First-principles data

crystal & symmetry & system & theory & ε$_{zz}$ (z normal to the (0001) plane) [%] \\
\hline
Sn$_3$S$_2$Se$_4$ & P$\bar{3}$m1 & +3% equibiaxial strain in (0001) & HSE06+D3 & -2.666 \\
Lu$_2$BiSbO$_6$ & R3 & -1% equibiaxial strain in (0001) & PBEsol & 0.277 \\
CsYSnCl6 & P312 & -0.75% biaxial strain in the (0001) plane & r2SCAN & 1.321 \\
ordered Mg$_{0.5}$Zn$_{0.5}$Se & R3m & +3% equibiaxial strain in (0001) & r2SCAN & -2.004 \\
manganese disulfide & R$\bar{3}$m & +1.2% equibiaxial strain in (0001) & r²SCAN+rVV10 & -0.644 \\
SnS2 & R-3m & +1.6% biaxial strain in the (0001) plane & r²SCAN+D3(BJ) & -1.248 \\
sodium scandium silver chloride NaScAg$_2$Cl$_6$ & R3 & +0.75% equibiaxial strain in (0001) & r2SCAN & -0.948 \\
HfSi$_5$C$_6$ & R3 & +3% equibiaxial strain in (0001) & r2SCAN & -1.348 \\
VIrCo intermetallic & P6$_3$/mmc & +1.5% equibiaxial strain in (0001) & r2SCAN & -0.787 \\
Ba4As2HBr & R-3m & +3% biaxial strain in the (0001) plane & r2SCAN & -5.861 \\
SiP & P-3m1 & +0.5% biaxial strain in the (0001) plane & r²SCAN+D3(BJ) & -0.446 \\
ordered Ba$_{0.5}$Ca$_{0.5}$S & R$\bar{3}$m & -0.8% equibiaxial strain in (0001) & HSE06 & 0.604 \\
dinickel germanide & P6$_3$/mmc & -2% equibiaxial strain in (0001) & r2SCAN & 1.627 \\
cadmium cyanamide & R$\bar{3}$m & +0.5% equibiaxial strain in (0001) & r2SCAN & -0.303 \\
MgSc$_2$GeO$_6$ & P$\bar{3}$m1 & -0.8% equibiaxial strain in (0001) & r2SCAN & 1.580 \\
ordered In$_{0.2}$Al$_{0.8}$P & R3m & -0.5% equibiaxial strain in (0001) & r2SCAN & 0.260 \\
hexagonal LiO & P63/mmc & +1.6% biaxial strain in the (0001) plane & r2SCAN & -0.195 \\
Hg$_3$Zn$_5$S$_5$Se$_3$ & P3m1 & -1.2% equibiaxial strain in (0001) & r2SCAN & 0.840 \\
cadmium mercury zinc sulfide Cd$_3$Hg$_2$Zn$_3$S$_8$ & P3m1 & -3% equibiaxial strain in (0001) & HSE06 & 2.282 \\
lanthanum bismuth aluminum oxide LaBiAl$_2$O$_6$ & R3 & +3% equibiaxial strain in (0001) & r2SCAN & -1.196 \\
MnSiO3 & R-3 & -0.8% biaxial strain in the (0001) plane & HSE06 & 0.520 \\
Ti2CSi & P63/mmc & +0.5% biaxial strain in the (0001) plane & r2SCAN & -0.297 \\
indium zirconium fluoride In$_2$ZrF$_6$ & P$\bar{3}$m1 & -1.2% equibiaxial strain in (0001) & r²SCAN+rVV10 & 1.137 \\
lanthanum nickel germanide La$_2$Ni$_3$Ge & P$\bar{6}$m2 & +0.5% equibiaxial strain in (0001) & r2SCAN & -0.510 \\
niobium gallium carbide MAX phase & P6$_3$/mmc & -0.75% equibiaxial strain in (0001) & r2SCAN & 0.724 \\
LaAuGa$_2$ intermetallic & R$\bar{3}$m & +3% equibiaxial strain in (0001) & r2SCAN & -2.974 \\
strontium magnesium selenide SrMgSe$_2$ & R$\bar{3}$m & +1.5% equibiaxial strain in (0001) & r2SCAN & -1.019 \\
Mg3N2 & P63/mmc & +2% biaxial strain in the (0001) plane & r2SCAN & -0.895 \\
cerium copper germanide CeCuGe & P6$_3$/mmc & -0.8% equibiaxial strain in (0001) & PBEsol & 1.379 \\
ZrPtSSe$_3$ & P3m1 & +2.25% equibiaxial strain in (0001) & r²SCAN+D3(BJ) & -1.951 \\
CsInBr2 & R-3m & +0.75% biaxial strain in the (0001) plane & r2SCAN & -1.170 \\
ferroelectric LiTaO3 & R3c & +3% biaxial strain in the (0001) plane & r2SCAN & -1.699 \\